Computed values

compound; case; theory; remark; result
pair of neutral N and Lu atoms in vacuum; lowest state identified, spin-unrestricted SCF; scalar-relativistic LDA; unlike r2SCAN's; "N↑ − N↓ at 0.7 Å separation 0.00; N↑ − N↓ at 1.3 Å separation 0.00; N↑ − N↓ at 1.4 Å separation 0.00"
an isolated pair of neutral Ti atoms; lowest electronic state found, spin-unrestricted; scalar-relativistic r²SCAN; -; N↑ − N↓ at 1.8 Å separation 2
pair of neutral Ar and Cd atoms in vacuum; lowest state identified, spin-unrestricted SCF; scalar-relativistic ωB97M-V; unlike r2SCAN's; N↑ − N↓ at 0.4 Å separation 2
pair of neutral B and Ir atoms in vacuum; lowest state identified, spin-unrestricted SCF; scalar-relativistic Hartree-Fock; unlike r2SCAN's; "N↑ − N↓ at 0.2 Å separation 2; N↑ − N↓ at 0.25 Å separation 2; N↑ − N↓ at 0.3 Å separation 2; N↑ − N↓ at 0.9 Å separation 2; N↑ − N↓ at 1.4 Å separation 2"